[r²SCAN] AgHg2GaS4 (I-42m): volume per atom = 24 Å^3/atom
[r²SCAN] Li6Cd5SnSb4 (I-4): ρ_calc = 5.33 g cm⁻³, energy relative to the most stable decomposition products = 10 meV per atom, crystal binding energy relative to isolated atoms = 2.21 eV atom⁻¹